According to r2SCAN, interstitial Li atom at the Si-type core of the Frank partial of vacancy character in hexagonal SiC (silicon carbide) in P6_3mc (4H polytype, Burgers vector 1/4[0001], line along ⟨11-20⟩, fault plane (0001), lowest core structure found, one defect per 12.3 Å of line) (remark: this method missed its lab check in Si; the clean core has a lower form, which was corrected for) has a binding energy to the dislocation (positive = attractive) at a Fermi level 0.57 eV above the VBM of 1.43 eV and a binding energy to the dislocation (positive = attractive) at a Fermi level 1.74 eV above the VBM of 1.43 eV.

According to r2SCAN, Ga-site Cu impurity at the Lomer edge dislocation with P core in cubic GaP (gallium(III) phosphide) in F-43m (Burgers vector 1/2⟨110⟩, line along ⟨110⟩, glide plane (001), core structure: 5/7 ring, one defect per 15.4 Å of line) (remark: this method missed its lab check in Si; includes the potential of a charged line, which depends on the cell; the crystal between the cell's cores is strongly sheared) has a segregation energy to the dislocation for charge state -2, sign chosen so that positive means attraction of 1.27 eV and a segregation energy to the dislocation for charge state -1, sign chosen so that positive means attraction of 0.90 eV.

At the dielectric-dependent r2SCAN hybrid on r2SCAN geometries level, substitutional Ir on the Si site at the 30° Shockley partial dislocation in cubic Si (silicon) in Fd-3m (Burgers vector 1/6⟨112⟩, line along ⟨110⟩, glide plane (111), core structure: glide set, with its core atoms paired along the line, one defect per 15.4 Å of line) (remark: the same calculation in r2SCAN missed its lab check) shows an Eb to the dislocation (Eb > 0 attractive), EF at midgap, q_core = -1, q_bulk = +1 of 0.60 eV.

At the r2SCAN level, beryllium on the aluminum sublattice at the Al-core 30° Shockley partial dislocation in cubic AlAs (aluminum arsenide) in F-43m (Burgers vector 1/6⟨112⟩, line along ⟨110⟩, glide plane (111), core structure: glide set, with its core atoms paired along the line, one defect per 16.1 Å of line) (remark: this method missed its lab check in Si; includes the potential of a charged line, which depends on the cell) shows an Eb to the dislocation (Eb > 0 attractive), EF at midgap, q_core = +1, q_bulk = -1 of 0.68 eV and a segregation energy to the dislocation for charge state -1, sign chosen so that positive means attraction of -0.12 eV.

According to r2SCAN on PBEsol geometries, V solute substituting for Nb at the edge dislocation with Burgers vector 1/2⟨111⟩ in cubic Nb (niobium metal) in Im-3m (Burgers vector 1/2⟨111⟩, line along ⟨112⟩, glide plane (110), one defect per 8.0 Å of line) (remark: this method missed its lab check in other metals; relaxed with another moment than this method's) has a defect–dislocation interaction energy, with attraction counted as positive of 0.39 eV.

According to HSE06 on r2SCAN geometries, fluorine interstitial at the Al-core 30-degree Shockley partial in cubic AlP (aluminium phosphide) in F-43m (Burgers vector 1/6⟨112⟩, line along ⟨110⟩, glide plane (111), core structure: glide set, with its core atoms paired along the line, one defect per 15.5 Å of line) (remark: the same calculation in r2SCAN missed its lab check in Si; includes the potential of a charged line, which depends on the cell) has a segregation energy to the dislocation for charge state -1, sign chosen so that positive means attraction of 0.19 eV.

According to r2SCAN, In_Al at a perfect a-type screw dislocation in the basal plane in hexagonal AlN (aluminum nitride) in P6_3mc (Burgers vector 1/3⟨11-20⟩, line along ⟨11-20⟩, core structure: shuffle set, in the middle of a six-membered ring, one defect per 12.4 Å of line) (remark: this method missed its lab check in Si) has a segregation energy to the dislocation for charge state 0, sign chosen so that positive means attraction of 1.10 eV.

According to r2SCAN, As-core undissociated 60° dislocation with Ge on the Ga site, in cubic GaAs (gallium(III) arsenide) in F-43m (Burgers vector 1/2⟨110⟩, line along ⟨110⟩, glide plane (111), core structure: glide set, with a 5/7 ring and a single period, one defect per 16.0 Å of line) (remark: this method missed its lab check in Si; includes the potential of a charged line, which depends on the cell) has a binding energy to the dislocation (positive = attractive) at a Fermi level 0.16 eV above the VBM of 0.43 eV and a binding energy to the dislocation (positive = attractive) at a Fermi level 0.72 eV above the VBM of 0.43 eV.

At the r2SCAN level, hydrogen interstitial at the In-core 30-degree Shockley partial in cubic InP (indium(III) phosphide) in F-43m (Burgers vector 1/6⟨112⟩, line along ⟨110⟩, glide plane (111), core structure: glide set, with its core atoms paired along the line, one defect per 16.7 Å of line) (remark: this method missed its lab check in Si; includes the potential of a charged line, which depends on the cell) shows a binding energy to the dislocation (positive = attractive) at a Fermi level 0.56 eV above the VBM of 1.27 eV and a binding energy to the dislocation (positive = attractive) at a Fermi level 1.01 eV above the VBM of 1.27 eV.

At the r2SCAN on PBEsol geometries level, Mn solute substituting for Au at the edge dislocation with Burgers vector 1/2⟨110⟩ in cubic Au (gold) in Fm-3m (Burgers vector 1/2⟨110⟩, line along ⟨112⟩, glide plane (111), one defect per 10.0 Å of line) (remark: this method missed its lab check in other metals; only the best place tried, as it's hardly bound or is repelled) shows a defect–dislocation interaction energy, with attraction counted as positive of 0.02 eV.

According to HSE06 on r2SCAN geometries, Cu on Zn's site at the Se core of the 30° Shockley partial in ZnSe in F-43m (Burgers vector 1/6⟨112⟩, line along ⟨110⟩, glide plane (111), lowest core structure found, one defect per 16.0 Å of line) (remark: the same calculation in r2SCAN missed its lab check in Si; the core shifts or is rebuilt, so it depends on the defects' spacing; includes the potential of a charged line, which depends on the cell) has a binding energy to the dislocation (positive = attractive) at a Fermi level 1.03 eV above the VBM of 0.48 eV and a binding energy to the dislocation (positive = attractive) at a Fermi level 2.31 eV above the VBM of -0.23 eV.

According to HSE06 on r2SCAN geometries, interstitial Pd at the 90° Shockley partial in Ge in Fd-3m (Burgers vector 1/6⟨112⟩, line along ⟨110⟩, glide plane (111), core structure: glide set, with the double-period reconstruction, one defect per 16.1 Å of line) (remark: the same calculation in r2SCAN missed its lab check in Si; an electronic state is unsure) has a binding energy to the dislocation (positive = attractive) at a Fermi level 0.04 eV above the VBM of 0.84 eV and a binding energy to the dislocation (positive = attractive) at a Fermi level 0.61 eV above the VBM of 0.84 eV.

According to RPBE on PBEsol geometries, Zr-site Mg at an ⟨a⟩ edge dislocation of the prismatic slip system in hexagonal Zr (zirconium) in P6_3/mmc (Burgers vector 1/3⟨11-20⟩, line along [0001], glide plane (1-100), one defect per 10.2 Å of line) (remark: the same calculation in r2SCAN missed its lab check in other metals) has a defect–dislocation interaction energy, with attraction counted as positive of 0.13 eV.

At the PBEsol level, Pt-site Sc impurity at the 60° dislocation (b = 1/2⟨110⟩) in cubic Pt (platinum) in Fm-3m (Burgers vector 1/2⟨110⟩, line along ⟨110⟩, glide plane (111), one defect per 8.3 Å of line) (remark: the same calculation in r2SCAN missed its lab check in other metals) shows a defect–dislocation interaction energy, with attraction counted as positive of 0.18 eV.

According to PBEsol, the tantalum vacancy at the pure-edge ⟨100⟩ dislocation in cubic Ta (tantalum metal) in Im-3m (Burgers vector ⟨100⟩, line along ⟨011⟩, glide plane (011), one defect per 9.3 Å of line) (remark: the same calculation in r2SCAN missed its lab check) has a defect–dislocation interaction energy, with attraction counted as positive of 2.70 eV.

According to HSE06 on r2SCAN geometries, Cu_i at the ⟨c⟩ screw threading dislocation core in hexagonal ZnO (zinc(II) oxide) in P6_3mc (Burgers vector [0001], line along [0001], lowest core structure found, one defect per 10.4 Å of line) (remark: the same calculation in r2SCAN missed its lab check in Si) has a binding energy to the dislocation (positive = attractive) at a Fermi level 0.39 eV above the VBM of 3.45 eV and a binding energy to the dislocation (positive = attractive) at a Fermi level 2.42 eV above the VBM of 2.66 eV.